Simulation summary

| Formula | Case | Method | Remark | Segregation energy from a substitutional site in bulk Mo (negative if bound) (most stable site) [eV] |
|---|---|---|---|---|
| Sc solute at the Σ13 (431)/[-111] symmetrical tilt grain boundary of bcc Mo | area per solute atom of 1.01 nm² | PBEsol | the same calculation in r2SCAN missed its lab check | -0.66 |